Relaxed structures from a DFT study of Co on Ga's site in GaAl7N8 (Cm)

They can include metastable forms and reference structures, such as a clean host or a free molecule. Learned potentials proposed many of the starting structures, and made any amorphous part.

A periodic cell (Al28CoGa3N32, charge +1, net moment 1 μB), relaxed in DD-RSH-CAM with forces of up to 0.12 eV/Å left:
64
Lattice="-5.0094 -6.2314 -5.3961 5.0094 -6.2314 5.3961 -5.0098 -6.2314 5.3975" pbc="T T T"
Al -5.023 -7.785 -2.648
N -4.381 -9.348 -1.841
Al -2.487 -9.346 -1.81
N -4.419 -6.23 -1.788
Al -2.511 -6.23 -1.801
Al -2.487 -3.114 -1.81
N -1.976 -12.461 0.02
N -6.968 -9.358 0.002
Ga -5.006 -9.349 -0.006
N -1.906 -9.341 0
Al -5.003 -6.23 0.014
N -1.95 -6.23 -0.004
N -1.906 -3.119 -0.001
Al -7.468 -10.916 0.91
N -4.384 -10.938 0.914
Al -2.497 -10.863 0.936
N -4.396 -7.768 0.903
Al -2.505 -7.781 0.905
N 0.617 -7.83 0.914
Al -2.505 -4.679 0.905
N 0.616 -4.63 0.914
N 0.613 -10.852 0.962
N 0.614 -1.607 0.962
N -6.903 -14.012 2.701
Al -4.998 -14.012 2.698
N -1.902 -14.028 2.718
N -6.903 -10.911 2.701
Al -4.998 -10.911 2.697
N -1.902 -10.894 2.718
Al -0.013 -10.905 2.748
Al -4.997 -7.786 2.679
N -1.888 -7.795 2.696
Al 0.011 -7.794 2.696
N -1.888 -4.665 2.696
Al 0.01 -4.666 2.696
N -4.371 -6.23 3.494
Al 2.518 -6.23 3.542
N -4.419 -15.577 3.589
Al -2.515 -15.589 3.598
N -4.386 -12.461 3.56
Al -2.495 -12.461 3.605
N -4.42 -9.345 3.589
Al -2.515 -9.333 3.598
N 0.628 -9.343 3.556
Al -2.487 -6.23 3.566
N 0.617 -6.229 3.595
Co -4.956 -6.23 5.341
Al -5.028 -15.558 5.368
Ga -5.013 -12.461 5.391
N -1.905 -12.461 5.403
Al -5.028 -9.364 5.367
N -1.958 -9.333 5.398
Ga 0.004 -9.342 5.39
N -1.906 -6.23 5.387
Al 0.015 -6.23 5.39
Al -2.497 -14.023 6.297
Al -2.497 -10.9 6.297
N 0.613 -10.923 6.3
Al -2.458 -7.775 6.306
N 0.625 -7.752 6.31
Al 2.512 -7.828 6.332
N -1.891 -14.02 8.091
N -1.891 -10.902 8.09
Al 0.012 -10.905 8.075

A periodic cell (Al28CoGa3N32, charge +1, net moment 5 μB), relaxed in DD-RSH-CAM:
64
Lattice="-5.0094 -6.2314 -5.3961 5.0094 -6.2314 5.3961 -5.0098 -6.2314 5.3975" pbc="T T T"
Al -5.013 -7.784 -2.673
N -4.383 -9.342 -1.844
Al -2.487 -9.342 -1.807
N -4.414 -6.23 -1.797
Al -2.507 -6.23 -1.803
Al -2.487 -3.117 -1.807
N -1.921 -12.461 0.002
N -6.968 -9.354 -0.001
Ga -5.007 -9.345 -0.005
N -1.902 -9.338 0
Al -5.006 -6.23 0.008
N -1.952 -6.23 -0.004
N -1.902 -3.122 0
Al -7.485 -10.913 0.901
N -4.377 -10.937 0.913
Al -2.49 -10.867 0.923
N 0.592 -10.902 0.902
N -4.396 -7.756 0.924
Al -2.501 -7.781 0.905
N 0.615 -7.826 0.919
Al -2.501 -4.679 0.905
N 0.615 -4.634 0.92
N 0.592 -1.557 0.902
N -6.91 -14.013 2.692
Al -5.001 -14.01 2.694
N -1.895 -14.026 2.706
N -6.91 -10.909 2.692
Al -5.001 -10.912 2.694
N -1.895 -10.896 2.706
Al -0.004 -10.907 2.723
Al -5.013 -7.806 2.692
N -1.899 -7.786 2.703
Al 0.009 -7.791 2.698
N -1.899 -4.674 2.703
Al 0.008 -4.669 2.699
N -4.416 -15.573 3.591
Al -2.512 -15.582 3.593
N -4.386 -12.461 3.556
Al -2.491 -12.461 3.597
N -4.416 -9.349 3.591
Al -2.511 -9.341 3.593
N 0.626 -9.348 3.552
N -4.402 -6.23 3.594
Al -2.463 -6.23 3.598
N 0.614 -6.23 3.596
Al 2.511 -6.23 3.553
Al -5.014 -15.559 5.379
Ga -5.01 -12.461 5.393
N -1.906 -12.461 5.398
Al -5.014 -9.363 5.379
N -1.959 -9.337 5.395
Ga 0.002 -9.345 5.391
Co -4.961 -6.23 5.39
N -1.891 -6.23 5.396
Al 0.02 -6.23 5.394
Al -2.5 -14.02 6.295
Al -2.5 -10.903 6.295
N 0.614 -10.935 6.32
Al -2.475 -7.778 6.297
N 0.632 -7.754 6.309
Al 2.519 -7.824 6.319
N -1.896 -14.019 8.093
N -1.896 -10.903 8.093
Al -0.004 -10.884 8.088

A periodic cell (Al28CoGa3N32, charge +2), relaxed in DD-RSH-CAM:
64
Lattice="-5.0094 -6.2314 -5.3961 5.0094 -6.2314 5.3961 -5.0098 -6.2314 5.3975" pbc="T T T"
Al -5.041 -7.79 -2.642
N -4.393 -9.352 -1.847
Al -2.501 -9.348 -1.812
N -4.426 -6.241 -1.792
Al -2.517 -6.24 -1.804
Al -2.501 -3.135 -1.81
N -6.967 -9.363 -0.002
Ga -5.009 -9.355 -0.008
N -1.918 -9.346 -0.007
N -1.96 -6.242 -0.006
Ga -0.015 -6.241 -0.009
N -1.918 -3.136 -0.006
Al -7.451 -10.92 0.903
N -4.387 -10.949 0.909
Al -2.504 -10.86 0.931
N 0.616 -10.845 0.933
N -4.399 -7.763 0.928
Al -2.506 -7.788 0.906
N 0.611 -7.838 0.919
Al -2.506 -4.695 0.905
N 0.611 -4.644 0.919
N 0.616 -1.638 0.933
N -6.914 -14.023 2.694
Al -5.007 -14.014 2.693
N -1.91 -14.036 2.707
N -6.913 -10.922 2.693
Al -5.006 -10.931 2.693
N -1.909 -10.91 2.707
Al -5.044 -7.859 2.675
N -1.904 -7.802 2.703
Al 0.001 -7.807 2.695
N -1.904 -4.68 2.702
Al 0.001 -4.675 2.695
Al -0.031 -10.924 2.754
N 0.617 -9.362 3.549
N -4.376 -6.241 3.507
Al 2.493 -6.242 3.531
N -4.425 -15.577 3.587
Al -2.519 -15.593 3.595
N -4.394 -12.473 3.558
Al -2.505 -12.473 3.603
N -4.425 -9.367 3.586
Al -2.519 -9.352 3.595
Al -2.418 -6.241 3.593
N 0.6 -6.241 3.593
Al -5.045 -15.539 5.354
N -1.913 -12.472 5.399
Al -0.009 -12.473 5.41
Al -5.045 -9.406 5.353
N -1.958 -9.35 5.393
Ga 0.001 -9.359 5.389
Co -4.98 -6.241 5.391
N -1.907 -6.242 5.396
Al 0.016 -6.241 5.391
N 3.05 -6.241 5.395
Al -2.505 -14.03 6.289
N 0.61 -10.951 6.324
Al -2.505 -10.915 6.29
Al 2.505 -7.853 6.326
Al -2.441 -7.794 6.3
N 0.622 -7.764 6.305
N -1.911 -14.036 8.092
N -1.911 -10.91 8.092
Al -0.035 -10.855 8.071
